{"compound": "Sc₆AsSe₅", "space_group": "C2/m", "method": "r2SCAN", "enthalpy of formation [eV/atom]": -1.80}
{"compound": "AgK₄Br₆", "space_group": "P4/mnc", "method": "r2SCAN+rVV10", "average electron effective mass [m_0]": 0.67}
{"compound": "Sn₂Cu₂Pr", "space_group": "P4/nmm", "method": "r2SCAN", "Pr-5d N(EF) per eV per Pr atom": 0.56, "Cu-3d N(EF) per eV per Cu atom": 0.10, "Sn-5s N(EF) per eV per Sn atom": 0.050, "Sn-5p N(EF) per eV per Sn atom": 0.32}
{"compound": "Zn₄NbZr", "space_group": "F4̄3m", "method": "r2SCAN", "electric field gradient Vzz at Zr [×10²¹ V/m²]": -2.71, "ηQ(Zr)": 0.00, "magnitude of the Zr quadrupole coupling constant [MHz]": 11.5, "position of the highest-frequency peak in the zirconium NQR spectrum [MHz]": 3.45, "electric field gradient Vzz at Nb [×10²¹ V/m²]": -2.92, "ηQ(Nb)": 0.00}